First-principles data

When sodium iron trifluoride [Cmcm] (magnetic moments reversed on every other (001) plane) is calculated with PBEsol, the mass density is 3.974 g/cm^3 and the mean NN distance is 2.104 Å.
We ran r²SCAN on Re3Ir intermetallic [I4/mmm] ((001) in-plane biaxial strain of +1%) and found that its out-of-plane strain normal to (001) is -0.876 %.
We ran r2SCAN+rVV10 on cubic lanthanum titanium trioxide ((001) in-plane biaxial strain of -1.2%) and found that its average DOS within approximately ±0.2 eV of the Fermi level is 0.391 states/eV per atom, its energy relative to the unstrained structure is 3.944 meV per atom and its mean in-plane stress σ_∥ (positive = tensile) is -4.523 GPa.
We ran GW (G0W0@LDA) on ordered Cs0.5Li1.5S [P-3m1] (+2% (0001) biaxial strain, out-of-plane dimension fixed) and found that its theoretical band-gap energy is 4.41 eV.
We ran r²SCAN on CaSn3Se2S2 [P4/mmm] (+2% (001) biaxial strain, out-of-plane dimension fixed) and found that its energy relative to the unstrained structure is 8.958 meV per atom and its mean in-plane stress σ_∥ (positive = tensile) is 2.630 GPa.
When ZnSnN2 [P-6m2] is calculated with PBE+D3(BJ), the average DOS within approximately ±0.2 eV of the Fermi level is 0.261 states/eV per atom and the average Fermi velocity is 2.877 10⁵ m/s.
When Sr3HfTi2O9 [P4/mmm] is calculated with CHGNet 0.3.0 (machine-learned potential), the atomic volume is 13.0 Å³ per atom.
When TiRu2Al intermetallic [P4/mmm] (ε_[001] = +1%, uniaxial) is calculated with SevenNet-0 (machine-learned potential), the frequency of the lowest Γ-point optical mode (negative values denote imaginary frequencies) is 102.2 cm-1.
We ran PET-OMat-S (machine-learned potential) on TiNbSi4 (titanium niobium silicide) [Amm2] and found that its frequency of the lowest Γ-point optical mode (negative values denote imaginary frequencies) is 147.7 cm-1.
We ran SevenNet-l3i5+D3(BJ) (machine-learned potential) on ordered BiSbSe1.5Te1.5 [R3m] (ε_[1-100] = -1%, uniaxial) and found that its energy relative to the unstrained structure is 0.339 meV per atom and its applied uniaxial stress (σ > 0 for tension) is -0.363 GPa.
We ran r²SCAN on YScAlN3 (yttrium scandium aluminum nitride) [P3m1] and found that its θ_D^el is 726.5 K.
When GeSc2Se2Te2 [R-3m] is calculated with rVV10, the mass density is 4.818 g/cm^3, the mean NN distance is 2.757 Å, the cell length a is 3.872 Å, the unit cell dimension c is 45.85 Å and the Sc-site bond length averaged over the 3 nearest neighbours is 2.806 Å.